Relaxed structures from a DFT study of the etch step (*Ge)(*GeH)2GeF + F(g) → (*GeH)2GeF2 + *Ge• (F• breaking the Ge-Ge back bond) on Ge(110), with one H on each top Ge atom

They can include metastable forms and reference structures, such as a clean host or a free molecule. Learned potentials proposed many of the starting structures, and made any amorphous part.

A slab (FGe60H23), relaxed in r2SCAN+rVV10 with the first 24 atoms held:
84
Lattice="11.9997 0 0 0 11.3135 0 0 0 25" pbc="T T F"
H 2 0.518 6
H 6 0.518 6
H 10 0.518 6
H 0 3.724 6
H 4 3.724 6
H 8 3.724 6
H 2 6.175 6
H 6 6.175 6
H 10 6.175 6
H 0 9.381 6
H 4 9.381 6
H 8 9.381 6
Ge 2 1.414 7.253
Ge 6 1.414 7.253
Ge 10 1.414 7.253
Ge 0 2.828 7.253
Ge 4 2.828 7.253
Ge 8 2.828 7.253
Ge 2 7.071 7.253
Ge 6 7.071 7.253
Ge 10 7.071 7.253
Ge 0 8.485 7.253
Ge 4 8.485 7.253
Ge 8 8.485 7.253
Ge 2.002 -0.001 9.234
Ge 10 0.002 9.235
Ge 0 4.242 9.232
Ge 3.998 4.244 9.234
Ge 7.999 4.244 9.233
Ge 2 5.657 9.232
Ge 5.999 5.656 9.235
Ge 10.001 5.655 9.232
Ge -0.001 9.903 9.231
Ge 4 9.897 9.235
Ge 8.003 9.898 9.235
Ge 6.003 11.309 9.227
Ge 2.001 1.415 11.226
Ge 6.001 1.418 11.213
Ge 9.999 1.417 11.225
Ge 0.001 2.83 11.226
Ge 4.001 2.831 11.227
Ge 8.002 2.833 11.227
Ge 1.999 7.072 11.222
Ge 6.002 7.068 11.23
Ge 10.002 7.068 11.223
Ge 0 8.488 11.224
Ge 4.001 8.485 11.231
Ge 8.003 8.485 11.226
Ge 2.002 -0.001 13.218
Ge 10.003 0.002 13.218
Ge 0.002 4.244 13.219
Ge 4 4.248 13.222
Ge 8 4.248 13.221
Ge 1.999 5.663 13.221
Ge 6 5.664 13.231
Ge 10.004 5.661 13.22
Ge 0 9.9 13.219
Ge 3.996 9.894 13.226
Ge 8.008 9.895 13.222
Ge 6.002 11.294 13.189
Ge 6 1.468 15.117
Ge 1.988 1.42 15.195
Ge 10.007 1.425 15.195
Ge -0.001 2.817 15.194
Ge 3.974 2.819 15.202
Ge 8.022 2.822 15.204
Ge 2.005 7.091 15.195
Ge 6.001 7.103 15.2
Ge 10 7.086 15.194
Ge 0.002 8.469 15.191
Ge 4 8.482 15.211
Ge 8.006 8.478 15.202
H 1.984 0.528 16.449
H 10.003 0.532 16.449
H -0.001 3.711 16.447
H 1.993 6.188 16.443
H 6.003 6.198 16.446
H 10.007 6.182 16.441
H 0.004 9.365 16.443
H 8.014 9.381 16.446
F 6.002 0.385 16.518
H 3.993 3.709 16.458
H 8.006 3.714 16.458
H 3.992 9.386 16.455

A slab (F2Ge60H23, net moment 1 μB), relaxed in r2SCAN+rVV10 with the first 24 atoms held:
85
Lattice="11.9997 0 0 0 11.3135 0 0 0 25" pbc="T T F"
H 2 0.518 6
H 6 0.518 6
H 10 0.518 6
H 0 3.724 6
H 4 3.724 6
H 8 3.724 6
H 2 6.175 6
H 6 6.175 6
H 10 6.175 6
H 0 9.381 6
H 4 9.381 6
H 8 9.381 6
Ge 2 1.414 7.253
Ge 6 1.414 7.253
Ge 10 1.414 7.253
Ge 0 2.828 7.253
Ge 4 2.828 7.253
Ge 8 2.828 7.253
Ge 2 7.071 7.253
Ge 6 7.071 7.253
Ge 10 7.071 7.253
Ge 0 8.485 7.253
Ge 4 8.485 7.253
Ge 8 8.485 7.253
Ge 2.003 0.003 9.233
Ge 6.001 0.002 9.232
Ge 0 4.249 9.228
Ge 4.003 4.241 9.238
Ge 7.996 4.242 9.245
Ge 2.003 5.653 9.231
Ge 5.996 5.657 9.241
Ge 9.997 5.651 9.228
Ge 0.004 9.9 9.233
Ge 4.002 9.899 9.233
Ge 7.997 9.896 9.234
Ge 9.998 11.309 9.224
Ge 1.997 1.434 11.213
Ge 6.001 1.43 11.218
Ge 10.005 1.424 11.2
Ge 0 2.845 11.222
Ge 4.002 2.846 11.247
Ge 2.011 7.055 11.23
Ge 9.997 7.061 11.217
Ge 0.003 8.463 11.208
Ge 3.999 8.482 11.221
Ge 7.988 8.459 11.21
Ge 8.003 2.84 11.258
Ge 5.989 7.047 11.253
Ge 9.992 11.263 13.132
Ge 1.979 0.008 13.185
Ge 0.008 4.255 13.222
Ge 2.016 5.657 13.241
Ge 10.017 5.679 13.231
Ge 0.015 9.869 13.202
Ge 3.979 9.92 13.193
Ge 7.996 9.868 13.192
Ge 6.009 11.289 13.175
Ge 4.019 4.234 13.269
Ge 8.023 4.268 13.261
Ge 6 5.685 13.301
Ge 10.032 1.346 15.088
Ge 1.968 1.391 15.176
Ge 5.992 1.38 15.166
Ge 3.966 2.778 15.24
Ge 11.97 2.799 15.171
Ge 2.012 7.113 15.194
Ge 9.984 7.109 15.201
Ge 5.968 7.179 15.247
Ge 3.974 8.55 15.185
Ge 7.996 8.513 15.206
Ge 11.996 8.472 15.197
Ge 7.74 3.091 15.404
F 6.521 4.272 16.054
H 1.918 0.478 16.414
H 9.938 0.522 16.391
H 9.988 6.198 16.443
H 0.005 9.396 16.429
H 3.923 9.467 16.416
H 8.048 9.454 16.419
F 5.979 0.25 16.523
H 3.92 3.639 16.508
H 11.936 3.653 16.451
H 2.025 6.224 16.452
H 8.691 3.257 16.605
H 5.909 6.42 16.569

A slab (F2Ge60H23, net moment 1 μB), relaxed in r2SCAN+rVV10 with the first 24 atoms held:
85
Lattice="11.9997 0 0 0 11.3135 0 0 0 25" pbc="T T F"
H 2 0.518 6
H 6 0.518 6
H 10 0.518 6
H 0 3.724 6
H 4 3.724 6
H 8 3.724 6
H 2 6.175 6
H 6 6.175 6
H 10 6.175 6
H 0 9.381 6
H 4 9.381 6
H 8 9.381 6
Ge 2 1.414 7.253
Ge 6 1.414 7.253
Ge 10 1.414 7.253
Ge 0 2.828 7.253
Ge 4 2.828 7.253
Ge 8 2.828 7.253
Ge 2 7.071 7.253
Ge 6 7.071 7.253
Ge 10 7.071 7.253
Ge 0 8.485 7.253
Ge 4 8.485 7.253
Ge 8 8.485 7.253
Ge 0 4.242 9.236
Ge 3.998 4.245 9.233
Ge 8.002 4.245 9.233
Ge 2 5.658 9.234
Ge 6 5.656 9.235
Ge 10 5.658 9.234
Ge 0 9.898 9.234
Ge 3.998 9.895 9.239
Ge 8.002 9.895 9.239
Ge 2 11.312 9.234
Ge 6 11.3 9.222
Ge 10 11.312 9.234
Ge 2.001 1.411 11.227
Ge 6 1.417 11.208
Ge 9.999 1.411 11.227
Ge 0 2.826 11.228
Ge 4 2.826 11.221
Ge 7.999 2.825 11.221
Ge 1.998 7.066 11.231
Ge 6 7.065 11.232
Ge 10.001 7.066 11.231
Ge 0 8.482 11.226
Ge 4.003 8.484 11.235
Ge 7.997 8.484 11.235
Ge 6 0.009 13.194
Ge 0 4.233 13.225
Ge 4.007 4.237 13.214
Ge 7.993 4.237 13.214
Ge 2 5.65 13.224
Ge 10 5.65 13.224
Ge 6 5.661 13.236
Ge 0 9.893 13.218
Ge 4.014 9.903 13.241
Ge 7.986 9.903 13.241
Ge 2.005 11.298 13.211
Ge 9.994 11.298 13.211
Ge 1.985 1.388 15.195
Ge 10.014 1.388 15.195
Ge 0 2.79 15.191
Ge 2.003 7.086 15.192
Ge 6 7.088 15.213
Ge 9.996 7.086 15.192
Ge 0 8.463 15.186
Ge 4.001 8.473 15.213
Ge 7.998 8.473 15.213
Ge 3.866 2.918 15.264
Ge 8.134 2.918 15.264
Ge 6 2.005 16.029
F 6 0.247 16.129
H 3.58 3.937 16.385
H 8.42 3.937 16.385
H 1.987 6.193 16.446
H 10.013 6.193 16.446
H 0 9.363 16.436
H 1.992 0.504 16.453
H 10.007 0.504 16.453
H 0 3.676 16.45
H 6 6.174 16.453
H 3.986 9.363 16.465
H 8.013 9.363 16.465
F 6 2.35 17.743
